Calculated properties

formula  symmetry  case  functional  remark  result
scheelite-type holmium orthovanadate  -  (001) facet, thickness t = 5.5 Å  GGA-PBEsol  -  valence band maximum below the vacuum level 6.52 eV
InGa2As2Sb  Cm, no. 8  neutral hydrogen interstitial defect (H(i)), 36-atom simulation cell, with respect to the elemental phases  DFT-LDA  doubtful: it includes the strain energy of another functional's geometry  defect formation enthalpy ΔHf 1.24 eV